Formula & System & Method & Remark & Distance between the attacked Hf and the leaving O [angstrom] & Distance from the molecule-derived Br to the attacked Hf site [angstrom] & Internuclear distance r from the transferred H to the Br of the attacking molecule [angstrom] & O···H distance (leaving atom to transferred atom) [angstrom] \\
\hline
amorphous phase of HfAl$_{2}$O$_{5}$ & reaction Hf-O + HBr → Hf-Br + H-O of one molecule with one Hf-O bond, at one 2.11 Å bond picked for a low transition state, with the attacked Hf bonded to 7 O, and the leaving O to 3 Hf and 1 Al at angles of 93°, 105° and 150° to the bond, in the product & r²SCAN+rVV10 & a learned potential made the glass; other bonds change too; the molecule falls apart with no barrier; the attacked bond doesn't fully break & 2.24 & 2.85 & 2.05 & 0.99 \\